First-principles data

r2SCAN+rVV10 run on Ir(111)/ZrO2(101) (tetragonal zirconia structure) finished: film–substrate separation = 2.06 Å
r2SCAN+rVV10 with HSE06 band edges run on cubic TiNiSn(100)/tetragonal Sr2ZnN2(001) heterostructure finished: valence band step from Sr2ZnN2 to TiNiSn = -0.0225 eV, conduction band step from Sr2ZnN2 to TiNiSn = -1.05 eV
r2SCAN run on CN4Ti5 (No. 166) finished: formation energy per atom = -1.76 eV/atom
r2SCAN with HSE06 band edges run on GaTi on amorphous ZrO2 (remark: a learned potential made the glass; doubtful) finished: p-type SBH = 3.95 eV
r2SCAN+rVV10 run on Fm-3m Al(100) on I4/mmm Ca4P2O(001), fit 2 (remark: this method failed a lab check: work of separation) finished: work of separation = 0.987 J m-2
r2SCAN run on Ge5La8Pb (No. 82) finished: cell volume per atom = 30.5 Å3/atom
r2SCAN+rVV10 with HSE06 band edges run on SiC(100) (F-43m)/tetragonal Ba2OTe(001) heterostructure finished: valence band step from Ba2OTe to SiC = 0.398 eV, conduction band step from Ba2OTe to SiC = 0.206 eV
r2SCAN+rVV10 with HSE06 band edges run on Fm-3m K2S(111) on P63/mmc MoSe2(0001), fit 2 finished: valence band step from MoSe2 to K2S = 0.641 eV, conduction band step from MoSe2 to K2S = 2.59 eV
r2SCAN+rVV10 run on fcc Cu(100) deposited on orthorhombic Sr3P4(110) (remark: this method failed a lab check: work of separation) finished: work of separation = 1.51 J m-2
a dielectric-dependent hybrid + SOC run on junction between BiAlxLu1−xO3 (x = 0.5) and KxNa1−xSbO3 (x = 0.5), (001) orientation, at the in-plane lattice constant of K0.5Na0.5SbO3 (remark: this method failed a lab check: barrier for electrons) finished: conduction band step from BiAl0.5Lu0.5O3 to K0.5Na0.5SbO3 = -1.77 eV
r2SCAN+rVV10 with HSE06 band edges run on rhombohedral RbSmSe2(10-11)/orthorhombic ZnGeN2(100) heterostructure (remark: 4f levels left out) finished: valence band step from ZnGeN2 to RbSmSe2 = 1.15 eV, conduction band step from ZnGeN2 to RbSmSe2 = 0.393 eV
HSE06 + SOC run on junction between AlP and AlAs1−xPx (x = 0.4375), (001) orientation, at the in-plane lattice constant of GaP finished: conduction band step from AlP to AlAs0.5625P0.4375 = 0.0588 eV, valence band step from AlAs0.5625P0.4375 to AlP = -0.457 eV, calculated bandgap of AlP = 2.20 eV, calculated bandgap of AlAs0.5625P0.4375 = 1.81 eV